r2SCAN+rVV10 run on HgS in Pmmn finished: Hg 5d electron count per atom (filled states) = 9.9, occupied Hg 5d band centre relative to the VBM = -6.63 eV, S 3p electron count per atom (filled states) = 5.0, occupied S 3p band centre relative to the VBM = -2.64 eV
DFT (r2SCAN) run on ScAgSn in F-43m finished: Sc 3d electron count per atom (filled states) = 1.8, centroid of the occupied Sc 3d PDOS (E_F = 0) = -2.10 eV, Ag 4d electron count per atom (filled states) = 9.7, centroid of the occupied Ag 4d PDOS (E_F = 0) = -5.99 eV, Sn 5s electron count per atom (filled states) = 1.5, centroid of the occupied Sn 5s PDOS (E_F = 0) = -7.81 eV
DFT (r2SCAN) run on K10PbHf3Mo12O48 in R-3 finished: Hf 5d electron count per atom (filled states) = 1.6, occupied Hf 5d band centre relative to the VBM = -4.10 eV, Mo 4d electron count per atom (filled states) = 3.4, occupied Mo 4d band centre relative to the VBM = -4.26 eV, O 2p electron count per atom (filled states) = 4.8, occupied O 2p band centre relative to the VBM = -2.63 eV
r2SCAN+rVV10 run on Rb5CuP2 in R-3m finished: Rb 4p electron count per atom (filled states) = 6.0, occupied Rb 4p band centre relative to the VBM = -12.63 eV, Cu 3d electron count per atom (filled states) = 9.8, occupied Cu 3d band centre relative to the VBM = -2.17 eV, P 3p electron count per atom (filled states) = 4.7, occupied P 3p band centre relative to the VBM = -1.15 eV
DFT (r2SCAN) run on Fe2GaAl in I4/mmm finished: Fe 3d electron count per atom (filled states) = 6.8, centroid of the occupied Fe 3d PDOS (E_F = 0) = -2.65 eV, Ga 4s electron count per atom (filled states) = 1.1, centroid of the occupied Ga 4s PDOS (E_F = 0) = -7.76 eV, Ga 4p electron count per atom (filled states) = 2.6, centroid of the occupied Ga 4p PDOS (E_F = 0) = -4.21 eV
DFT (r2SCAN) run on Zr2Nb4Ga3C3 in C2/c finished: Zr 4d electron count per atom (filled states) = 2.9, centroid of the occupied Zr 4d PDOS (E_F = 0) = -2.83 eV, Nb 4d electron count per atom (filled states) = 4.1, centroid of the occupied Nb 4d PDOS (E_F = 0) = -3.21 eV, Ga 4s electron count per atom (filled states) = 1.1, centroid of the occupied Ga 4s PDOS (E_F = 0) = -6.51 eV
r2SCAN+U run on Y2CrVO8 in F222 finished: Y 4d electron count per atom (filled states) = 1.1, occupied Y 4d band centre relative to the VBM = -4.58 eV, Cr 3d electron count per atom (filled states) = 3.9, occupied Cr 3d band centre relative to the VBM = -4.95 eV, V 3d electron count per atom (filled states) = 2.9, occupied V 3d band centre relative to the VBM = -5.01 eV
r2SCAN+rVV10 run on AsF5 in P63/mmc finished: As 4s electron count per atom (filled states) = 0.6, occupied As 4s band centre relative to the VBM = -8.07 eV, As 4p electron count per atom (filled states) = 0.9, occupied As 4p band centre relative to the VBM = -4.26 eV, F 2p electron count per atom (filled states) = 5.5, occupied F 2p band centre relative to the VBM = -1.74 eV
r2SCAN+U run on Ba2Y2CuPtO8 in Pnma finished: Ba 5p electron count per atom (filled states) = 5.9, occupied Ba 5p band centre relative to the VBM = -11.33 eV, Y 4d electron count per atom (filled states) = 1.3, occupied Y 4d band centre relative to the VBM = -3.37 eV, Cu 3d electron count per atom (filled states) = 9.2, occupied Cu 3d band centre relative to the VBM = -4.17 eV
DFT (r2SCAN) run on HfCu4Si2 in P42/mnm finished: Hf 5d electron count per atom (filled states) = 3.3, centroid of the occupied Hf 5d PDOS (E_F = 0) = -2.75 eV, Cu 3d electron count per atom (filled states) = 9.7, centroid of the occupied Cu 3d PDOS (E_F = 0) = -3.87 eV, Si 3p electron count per atom (filled states) = 3.4, centroid of the occupied Si 3p PDOS (E_F = 0) = -4.07 eV
DFT (r2SCAN) run on SrAg2AlSi in Imm2 finished: Ag 4d electron count per atom (filled states) = 9.8, centroid of the occupied Ag 4d PDOS (E_F = 0) = -5.28 eV, Al 3p electron count per atom (filled states) = 2.5, centroid of the occupied Al 3p PDOS (E_F = 0) = -3.02 eV, Si 3p electron count per atom (filled states) = 3.5, centroid of the occupied Si 3p PDOS (E_F = 0) = -2.81 eV
r2SCAN+U run on MnGeF6 in R-3 finished: F 2p electron count per atom (filled states) = 5.6, occupied F 2p band centre relative to the VBM = -4.18 eV
DFT (r2SCAN) run on La3PdIn12 in P4/mmm finished: La 5d electron count per atom (filled states) = 2.5, centroid of the occupied La 5d PDOS (E_F = 0) = -2.10 eV, La 4f electron count per atom (filled states) = 0.1, centroid of the occupied La 4f PDOS (E_F = 0) = -1.11 eV, Pd 4d electron count per atom (filled states) = 9.4, centroid of the occupied Pd 4d PDOS (E_F = 0) = -2.86 eV
DFT (r2SCAN) run on V4GaSnN2 in P-6m2 finished: Sn 5s electron count per atom (filled states) = 1.4, centroid of the occupied Sn 5s PDOS (E_F = 0) = -8.10 eV, Sn 5p electron count per atom (filled states) = 2.8, centroid of the occupied Sn 5p PDOS (E_F = 0) = -4.17 eV, N 2p electron count per atom (filled states) = 4.1, centroid of the occupied N 2p PDOS (E_F = 0) = -6.13 eV
DFT (r2SCAN) run on Ta2NbRh3 in P4/mmm finished: Ta 5d electron count per atom (filled states) = 3.8, centroid of the occupied Ta 5d PDOS (E_F = 0) = -2.69 eV, Nb 4d electron count per atom (filled states) = 4.2, centroid of the occupied Nb 4d PDOS (E_F = 0) = -2.42 eV, Rh 4d electron count per atom (filled states) = 8.2, centroid of the occupied Rh 4d PDOS (E_F = 0) = -3.11 eV
r2SCAN+rVV10 run on C6H5AgN2O2S in P212121 finished: Ag 4d electron count per atom (filled states) = 9.9, occupied Ag 4d band centre relative to the VBM = -1.75 eV, C 2p electron count per atom (filled states) = 2.4, occupied C 2p band centre relative to the VBM = -6.02 eV, O 2p electron count per atom (filled states) = 4.7, occupied O 2p band centre relative to the VBM = -3.65 eV